We ran harmonic transition-state theory on optB88-vdW//rev-vdW-DF2 on the step in which adsorbed CH$_{3}$C(C)C(CH)(CH$_{3}$)O and adsorbed O react to give adsorbed CH$_{3}$C(C)C(C)(CH$_{3}$)O and adsorbed OH on Ru(0001) (remark: the same calculation in rev-vdW-DF2 missed its lab check on barriers) and found that its log10 of the forward rate constant in s⁻¹ (200 °C, per site at unit coverages) is -1.9, its log10 of the forward rate constant in s⁻¹ (300 °C, per site at unit coverages) is 0.8, its log10 of the forward rate constant in s⁻¹ (400 °C, per site at unit coverages) is 2.7 and its log10 of the backward rate constant in s⁻¹ (300 °C, per site at unit coverages) is 3.5.

We ran harmonic transition-state theory on RPBE//rev-vdW-DF2 on *CH$_{3}$CO → *CH$_{3}$C + *O over Mo(110) and found that its log10 of the forward rate constant in s⁻¹ (200 °C) is 10.8, its log10 of the forward rate constant in s⁻¹ (300 °C) is 11.2, its log10 of the forward rate constant in s⁻¹ (400 °C) is 11.5 and its log10 of the backward rate constant in s⁻¹ (300 °C, per site at unit coverages) is -4.3.

When Rh(acac)(CO)$_{2}$* dissociation on Rh(111) (forming Rh(CO)$_{2}$* + acac*) (acac: acetylacetonate) is calculated with harmonic transition-state theory on RPBE//rev-vdW-DF2 (remark: the barrier may be too low, as DFT didn't follow the whole path; DFT didn't follow the whole path), the log10 of the forward rate constant in s⁻¹ (200 °C) is 4.0, the log10 of the forward rate constant in s⁻¹ (300 °C) is 5.6, the log10 of the forward rate constant in s⁻¹ (400 °C) is 6.8, the log10 of the backward rate constant in s⁻¹ (300 °C, per site at unit coverages) is 9.7 and the log10 of the reaction probability per collision from the gas (300 °C) is -8.0.

When CH$_{3}$C(N)NC* → CH$_{3}$CN* + CN* on Ir(111) is calculated with harmonic transition-state theory on RPBE//rev-vdW-DF2, the log10 of the forward rate constant in s⁻¹ (200 °C) is 5.4, the log10 of the forward rate constant in s⁻¹ (300 °C) is 7.0, the log10 of the forward rate constant in s⁻¹ (400 °C) is 8.0 and the log10 of the backward rate constant in s⁻¹ (300 °C, per site at unit coverages) is 9.7.